Computed values

a-InGaZnO (In:Ga:Zn = 3:1:1), O atom (bonded to 2 In and 2 Ga; 2.57 Å from the defect) at an O vacancy (charge +2; the missing O was bonded to 4 In; nearest metals In at 2.4 Å, Ga at 2.4 Å, In at 2.6 Å, In at 2.7 Å and In at 2.7 Å) | LAK on r²SCAN geometries (remark: such values missed their lab check; a learned potential made the glass; the structure isn't a minimum in HSE06) | ¹⁷O quadrupolar coupling constant C_Q: 2.57 MHz
a-Si3N4 slab terminated by NH2 (4.3 nm⁻²) and NH (4.3 nm⁻²), butanoic acid adsorbed, 1.16 nm² periodic slab model | HSE06-D3(BJ)//r²SCAN+rVV10 (remark: not checked against measurements; one patch of a glass that a learned potential made; the slab has a lower form) | molecular adsorption energy (negative if bound): -1.19 eV
SiCl2OCH(CH3)2 on a C54 TiSi2(131) surface terminated by both Si and Ti atoms (indexed with a < b < c) | rev-vdW-DF2 (remark: some starts fell apart, so it may be short-lived) | net QTAIM charge on the adsorbate: -0.76 e | adsorption-induced work function change at a coverage of one adsorbate per 1.11 nm²: -0.12 eV | highest unscaled harmonic adsorbate frequency ω_max: 3023 cm⁻¹
bare TiN(100), reaction [C5H9O2]* + Ru(EtCp)2 → EtCp* + [C5H9O2]Ru(EtCp)* (Ru(EtCp)2 = bis(ethylcyclopentadienyl)ruthenium) at a full inhibitor layer of pivalic acid (bound by tBuCOOH → C5H9O2* + ½ H2; 3.9 per nm²), less one molecule per cell,, 1.78 nm² cell, gas at 10 Pa | transition-state theory on r²SCAN+rVV10 (remark: not checked against measurements; a lower path may exist; a structure isn't fully relaxed; from a constrained structure, not a true saddle; its electronic state is in doubt; with estimated vibrations) | Arrhenius parameter Ea for the rate constant from the adsorbed state at 250 °C: 7.19 eV | log10(ν / s⁻¹) of the reaction out of the adsorbed state at 250 °C: 13.5 | log10 of the rate constant from the adsorbed state in s⁻¹ at 250 °C: -55.8
gaseous NbBr3⁺, doublet, cation of: niobium tribromide | ωB97X-D3(BJ) | harmonic wave number ν̃ of vibration 1 of 6 in order of increasing energy: 33 cm⁻¹ | harmonic wave number ν̃ of vibration 2 of 6 in order of increasing energy: 70 cm⁻¹ | harmonic wave number ν̃ of vibration 3 of 6 in order of increasing energy: 71 cm⁻¹ | harmonic wave number ν̃ of vibration 4 of 6 in order of increasing energy: 286 cm⁻¹ | harmonic wave number ν̃ of vibration 5 of 6 in order of increasing energy: 400 cm⁻¹ | harmonic wave number ν̃ of vibration 6 of 6 in order of increasing energy: 400 cm⁻¹
reaction Ru(chd)* → Ru(cyclo[CH2CHCHCHCHCH])* + H* on Ru(10-15), chd: 1,3-cyclohexadiene | harmonic transition-state theory on r²SCAN+rVV10//rev-vdW-DF2 (remark: the same calculation in rev-vdW-DF2 missed its lab check on barriers) | log10 of the forward rate coefficient in s⁻¹ at 200 °C: 10.3 | log10 of the forward rate coefficient in s⁻¹ at 300 °C: 10.7 | log10 of the forward rate coefficient in s⁻¹ at 400 °C: 11.1 | log10 of the reverse rate constant in s⁻¹ at 300 °C, per site at unit coverages: 5.9
freestanding HfO2 membrane with (111) faces and 5 cation layers, derived from the monoclinic P21/c polymorph, 1x2 slab supercell without adsorbates | r²SCAN+rVV10 (remark: not checked against measurements) | γ_surf (mean of both faces): 1.73 J m-2 | relative energy ΔE referenced to monoclinic P21/c bulk: 524.5 meV per cation | size of the vacuum-level shift from one face to the other: 0.00 eV
silicon, ruthenium in an interstitial position, charge +1, spin 1/2, about D2d symmetry, nucleus: Si with 4 Si at 2.33 to 2.40 Å and 1 Ru at 2.44 Å, 2.44 Å from the atom with the most spin, mean of 4 alike | HSE06 (remark: the isotropic part lacks core polarization) | smallest-magnitude principal value of the ²⁹Si hyperfine tensor: 0.10 MHz | ²⁹Si hyperfine parameter A2 (principal values ordered by magnitude): -0.67 MHz | ²⁹Si A-tensor eigenvalue of greatest magnitude: -25.9 MHz
adjacent top–bottom Se vacancy pair in free-standing monolayer 1T-ZrSe2 | r²SCAN+rVV10 with spin–orbit coupling (remark: a shallow level, mostly set by the cell's size; depends on the cell's size; the same atoms are lower as another defect; such values missed their lab check) | (+1/0) thermodynamic transition level above the valence band edge: 0.52 eV | (+1/0) thermodynamic transition level below the conduction band edge: 0.17 eV | (+1/0) charge transition level relative to the vacuum level: -5.31 eV
a-InGaZnO (In:Ga:Zn = 2:2:1), O atom (neighbours Ga at 1.95 Å (which has 5 O), Ga at 2.05 Å (5 O), In at 2.19 Å (5 O), In at 2.29 Å (6 O)), non-defective cell, melt-quench realization 7 | HSE06 ΔSCF on r²SCAN geometries (remark: not checked against measurements; a learned potential made the glass) | O 1s BE shift vs. mean O BE of the defect-free film: -0.15 eV
NiSi(111) slab with Ni/Si termination and a CH2CHCH2 adsorbate layer, periodic surface cell of 1.16 square nanometres | RPBE//rev-vdW-DF2 (remark: not checked against measurements; the surface itself rearranges) | integral formation energy per adsorbate at 6.0 nm⁻², CH4(g)/H2(g) references: 3.91 eV | integral formation energy per adsorbate at 6.9 nm⁻², CH4(g)/H2(g) references: 4.18 eV
HfZrO4 (space group Pc), C on O's site next to a vacancy of O, polar orthorhombic phase, Hf and Zr in alternate (001) planes, charge +3, spin 1/2, on the O site with 1 Hf and 2 Zr at a mean 2.11 Å and the O site with 2 Hf and 1 Zr at a mean 2.11 Å, about C1 symmetry, nucleus: Zr with 6 O at 2.04 to 2.28 Å and 1 C at 2.27 Å, 2.27 Å from the atom with the most spin | r²SCAN on HSE06 geometries (remark: the isotropic part is numerically unsure by about 3 MHz; the isotropic part lacks core polarization; in a test radical the isotropic part was over 25% off the all-electron value) | ⁹¹Zr isotropic hyperfine coupling constant: 7.14 MHz
neutral Tc atom interacting with a neutral Hg atom in vacuum, lowest unrestricted SCF solution located | scalar-relativistic Hartree-Fock (remark: unlike r2SCAN's) | Nα − Nβ at R = 0.4 Å: 5 | Nα − Nβ at R = 0.6 Å: 3 | Nα − Nβ at R = 0.7 Å: 3 | Nα − Nβ at R = 1.6 Å: 5 | Nα − Nβ at R = 1.8 Å: 5 | Nα − Nβ at R = 2.6 Å: 7
amorphous SiO2 with 4.1 OH/nm², reaction O-H* + SiH3(NiPr2) → O-SiH3* + HNiPr2 (SiH3(NiPr2) = (diisopropylamino)silane), surface cell area 1.45 nm², p = 10 Pa | transition-state theory on rev-vdW-DF2//r²SCAN+rVV10 (remark: this method missed its lab check on sticking probabilities; one patch of a glass that a learned potential made; the reference surface relaxed to a lower form; the slab has a lower form) | Arrhenius parameter Ea for the rate constant from the adsorbed state at 250 °C: 0.36 eV | log10 of the rate constant from the adsorbed state in s⁻¹ at 250 °C: 9.1 | log10 of the back-reaction rate constant in s⁻¹ at 250 °C: 8.6 | base-10 logarithm of the reactive sticking coefficient, 250 °C: -1.0
electron-impact fragmentation of Si(OH)3 gas into the positive ion Si(OH)2⁺ and the negative ion OH⁻ | PBE0-D3(BJ)//ωB97X-D3(BJ) (remark: not checked against measurements) | thermochemical threshold Eth(0 K): 10.80 eV
iridium, vacancy-mediated magnesium diffusion on the iridium sublattice, path: the lowest for long-range travel | PBEsol (remark: this method missed its lab check) | pressure derivative of the migration barrier, dE_m/dP: 3.2 Å^3 | strain derivative of the migration barrier for biaxial strain in the (111) plane (tensile positive), minimum over orientations: -151 meV/% | strain derivative of the migration barrier for biaxial strain in the (111) plane (tensile positive), maximum over orientations: -77 meV/% | smallest signed change in migration barrier per unit tensile strain over all orientations, uniaxial stress along [100]: -197 meV/% | maximum strain derivative of the migration barrier over orientations, uniaxial stress along [100] (tensile strain positive): 70 meV/%